At the WC level, tetragonal calcium chloride shows an average electron effective mass of 0.92 m_e.
According to PET-MAD-S 1.6 (machine-learned potential), hexagonal YAgSi [P6̄2m] has a compression modulus of 84 GPa.
At the DFT-LDA level, a 2D form of In₂TeSe (-1.5% in-plane biaxial strain) (remark: doubtful) shows a conduction band minimum below the vacuum level of 4.51 eV.
According to DFT (PBE), monoclinic AlGaNSb [Pc] (+1% uniaxial deformation along [001]) has a d_max from N to its first coordination shell of 2.180 angstrom and a mean transverse normal strain of -0.174 %.
At the PET-OMat-S (machine-learned potential) level, tetragonal Sr₂VSbO₆ [P4/mmm] shows a lowest Γ-point phonon frequency excluding acoustic modes (imaginary reported as negative) of -131.8 1/cm.
At the r2SCAN meta-GGA level, orthorhombic YSc₂In₂N₅ [Imm2] (biaxial ε∥ = +2%, (001) plane) shows a d_max from Sc to its first coordination shell of 2.388 angstrom and an out-of-plane strain ε⊥ for the (001) orientation of -0.998 %.
At the PET-MAD-S 1.6 (machine-learned potential) level, monoclinic ZrTiN₂ [C2/m] (-4.5% uniaxial deformation along [001]) shows a cell volume per atom of 10.7 Å^3/atom.
According to r2SCAN meta-GGA, hexagonal ZrCo₆Ge₃Si₃ [P6̄m2] (pressure: 6 GPa) has a cell volume per atom of 12.0 Å^3/atom.
According to SCAN, monoclinic manganese(II) iodide [C2/m] (+1.6% axial strain along [010] at fixed cross-section) has a net magnetization of 0.00 μB/atom.
At the MACE-MPA-0 (machine-learned potential) level, monoclinic Si₃Ge₃N₈ [Pm] (biaxial ε∥ = -0.75%, (001) plane) shows a cell volume per atom of 11.5 Å^3/atom.
According to DFT (PBE), monoclinic Pt₂Ni₂GeSi₃ [Pm] (biaxial ε∥ = -2%, (100) plane) has a cell volume per atom of 13.9 Å^3/atom.
According to PBE+D3(BJ), Na2La2SbCl5 [I4/mmm] has a cell volume per atom of 33.2 Å^3/atom.
According to PBE+D3(BJ), hexagonal MoSeTe [P6̄m2] has a compression modulus of 53 GPa.
At the r2SCAN meta-GGA level, trigonal TiTaNbN₃ [P3m1] (pressure: 10 GPa) shows a DOS within ~0.2 eV of EF of 0.384 states/eV per atom.
At the PBE+D3(BJ) level, trigonal Mo₂Se₃Te [P3m1] shows a lattice constant a of 3.328 angstrom, a unit cell dimension c of 12.95 angstrom, a density of 7.441 g/cm³ and a mean nearest-neighbor separation of 2.560 angstrom.
At the AM05 level, BaSrLaRuO6 [R3] (-3% biaxial strain in the (0001) plane) shows a largest atomic spin magnetic moment of 1.870 Bohr magnetons.
According to DFT (PBEsol), InS [Fm-3m] has a compression modulus of 67 GPa.
At the DFT-LDA level, Si2N2O [Cmc21] shows a formation energy of -1.96 eV/atom. When Si2N2O (Cmc21) is measured, the formation enthalpy is -925 kJ/mol, or -1.917 eV/atom (sinoite, 298.15 K).
At the DFT (PBE) level, trigonal InAl₅Sb₆ [P31m] (biaxial ε∥ = +2.4%, (101̄0) plane) shows a harmonic average of the effective mass of holes over crystal directions of 0.113 m_e, a strain energy of 10.76 meV/atom and an average in-plane stress (tensile positive) of 2.256 GPa.
At the r2SCAN+rVV10 level, rhombohedral VCr₂AlO₆ [R3] (remark: not the ground state) shows a largest atomic spin magnetic moment of 2.473 Bohr magnetons.
At the GFN1-xTB (tight binding) level, monoclinic PdNi₃Si₄ [Pm] (biaxial ε∥ = -1%, (100) plane) (remark: doubtful: it relaxed to a cell whose proportions differ from the given one's by over 8%) shows a cell volume per atom of 14.3 Å^3/atom.
According to DFT (PBE), orthorhombic Cs₂Pb₂Cl₃I₃ [Pmm2] (pressure: 0.5 GPa) has an average electron effective mass of 0.26 m_e.
According to PBE+D3(BJ), orthorhombic tin monoxide [Pmn2₁] has a formation energy of -1.28 eV/atom. As measured, SnO (P4/nmm) has a formation enthalpy of -70.7 kcal/mol.
According to PET-OMat-S+D3(BJ) (machine-learned potential), rhombohedral BiSbTe₃ [R3m] (pressure: 4.5 GPa) has a cell volume per atom of 29.7 Å^3/atom.